Simulation summary

r²SCAN (our DFT code, on a learned potential's structure, cutoff ev: 600, mesh ang: 28, transmission mesh ang: 130) gives a Σ11(332) molybdenum boundary with O on the compressed lattice site and C at both the expanded lattice site and interstitial position 3 a specific resistance of 1.657 fΩ m².

RPA (VASP, free layers: 2, layers: 4) predicts that oxygen on a monolayer of W on Os(0001) has an adsorption energy ΔE_O at θ = 1/4 ML of -4.29 eV.

LDA (SIESTA, unrelaxed, basis: single-ζ polarised, mesh ang: 28, reach ang: 9, transmission mesh ang: 130) gives the Mo Σ3(111) grain boundary a specific resistance of 0.743 fΩ m².

HSE06 with spin–orbit coupling predicts that B for Si in plane 3 (site 1, with 4 Si as neighbours) at a contact of amorphous Ti0.50Si0.50 on Si, sample 26 has a segregation energy with respect to a bulk site of -1.20 eV and a change in electron Schottky barrier height of 0.427 eV.

r²SCAN (our DFT code, free layers: 2, k points: 16, layers: 4) predicts that O/Rh/Rh/Os(0001) has an adsorption energy ΔE_O at θ = 1/4 ML of -2.40 eV and an E$_{ads}$(O) from 1/4 to 1/2 ML of -1.87 eV.

r²SCAN (our DFT code, on a learned potential's structure) gives a Σ5(310) grain boundary in Mo with N at interstitial site 1 and substitutional S at both the loose and tight sites (3-fold supercell) a specific resistance of 1.146 fΩ m².

HSE06 with spin–orbit coupling gives P for Si in plane 2 (site 4, with 4 Si as neighbours) at a contact of amorphous Pt0.50Si0.50 on Si, sample 2 a segregation energy with respect to a bulk site of -1.07 eV and a change in electron Schottky barrier height of -0.424 eV.

r²SCAN (CP2K, relaxed, force limit: 0.02) gives the O–Si(IV)–O pathway for silicon migration at the interface between (110) silicon and SiO$_2$ at a strain of +3.2% (model A, around site 8, 129° and 153° Si–O–Si angles) a migration barrier of 0.49 eV.

the mean of r²SCAN and BEEF-vdW gives the oxygen left on a one-atom-thick platinum overlayer on the (111) face of iridium by an exposure of 1000 L to O$_2$ at 400 K an E$_{ads}$ of the last O atoms of -0.64 eV and an adsorption energy averaged over all adsorbed O atoms of -0.57 eV.

r²SCAN (our DFT code, on a learned potential's structure, grain ang: 15, mesh ang: 32, relaxed ang: 11) gives the Cu Σ11(332) grain boundary with C at interstitial site 1 and O substituted at the loose site an energy of segregation per defect of -0.97 eV.

BEEF-vdW (VASP, cutoff ev: 650) predicts that O/Ag(111) at +2% strain has an adsorption energy ΔE_O at θ = 1/4 ML of -0.28 eV and an ω$_⊥$ of adsorbed O at θ = 1/4 ML of 323 cm⁻¹.

PET-MAD (a learned potential, grain ang: 20, relaxed ang: 14) predicts that the rhodium Σ5(310) boundary with an interstitial boron impurity at site #1 has an energy of segregation per defect of -1.09 eV and a volume expansion per unit boundary area of 0.497 Å.

r²SCAN (our DFT code, free layers: 2, k points: 12, layers: 4) gives O2 on a monolayer of Pd on Au(111), with oxygen at 1/4 ML an energy barrier for O$_2$ dissociation of 0.43 eV, an O$_2$ dissociative adsorption energy E$_{ads}$ of -1.96 eV and a surface work function φ prior to O$_2$ adsorption of 5.63 eV.

the mean of r²SCAN and BEEF-vdW predicts that O/Pt(111) at +2.5% strain has an adsorption energy ΔE_O at θ = 1/4 ML of -1.30 eV, an E$_{ads}$(O) from 1/4 to 1/2 ML of -0.86 eV, an O adsorption energy (θ = 1/2 → 1 ML) of 0.17 eV, an ω$_⊥$ of adsorbed O at θ = 1/4 ML of 425 cm⁻¹ and a surface–subsurface layer swap energy with adsorbed O of 0.00 eV per atom.

HSE06 with spin–orbit coupling gives the Sn-doped a-Mo$_{0.33}$Si$_{0.67}$/Si contact (sample 2, dopant on Si site 2 in plane 3, with 4 Si neighbors) a segregation energy with respect to a bulk site of 0.09 eV and a change in electron Schottky barrier height of -0.008 eV.

r²SCAN (VASP, relaxed) gives a-Ti$_{0.50}$Ge$_{0.50}$/Ge contact sample 2 with interstitial B in the film (site 1, neighbors: 3 Ti, 5 Ge) a segregation energy with respect to a bulk site of 0.3 eV, a change in electron Schottky barrier height of 0.09 eV and a ΔV on dopant incorporation of 6.41 Å³.

r²SCAN (VASP, on a learned potential's structure, mesh: 3) gives the B diffusion step along the Si²⁺–O–Si⁴⁺ path across bridge #21 (150° angle at O) at the model B Si(001)–SiO$_2$ interface a migration barrier of 0.34 eV.

LDA (CP2K, on a learned potential's structure) predicts that a Σ17(410) grain boundary in Mo with C in hole 1 and S for its tight atom has a specific resistance of 1.001 fΩ m².

r2SCAN predicts that the S-decorated Mo Σ9(114) grain boundary (GB variant 2, interstitial site 3) has a volume expansion per unit boundary area of 0.711 Å and a specific resistance of 1.291 fΩ m².

HSE06 with spin–orbit coupling gives P_Ge on the film side of the a-Ti$_{0.50}$(Si,Ge)0.50/Si$_{0.5}$Ge$_{0.5}$ interface (site 11, coordinated by 6 Ti and 2 Si, sample 10) a segregation energy with respect to a bulk site of -1.59 eV and a change in electron Schottky barrier height of -0.013 eV.

HSE06 with spin–orbit coupling gives wide model 1 of the a-Ti$_{0.50}$Si$_{0.50}$/Si interface with As_Si in plane 5 (site 8, 4 Si in the first shell) a segregation energy with respect to a bulk site of -0.32 eV and a change in electron Schottky barrier height of -0.433 eV.

r²SCAN (VASP, four layers) gives oxygen on the (111) face of gold an adsorption energy ΔE_O at θ = 1/4 ML of -0.14 eV and a work-function change Δφ at 1/4 monolayer of 0.60 eV.

r2SCAN predicts that substitutional S on Si site 1 (4 Ti and 1 Si neighbors) in the film of the amorphous Ti$_{0.50}$Si$_{0.50}$/Si contact (sample 1) has a ΔV on dopant incorporation of -1.75 Å³, an energy retained once the dopant has been removed of 0.00036 eV and an absolute residual ΔV after dopant removal of 0.055 Å³.

r2SCAN predicts that Sb for Si in plane 3 (site 1, with 4 Si as neighbours) at a contact of amorphous Ti0.33Si0.67 on Si, sample 4 has a ΔV on dopant incorporation of 5.18 Å³, an energy retained once the dopant has been removed of 0.00033 eV and an absolute residual ΔV after dopant removal of 0.014 Å³.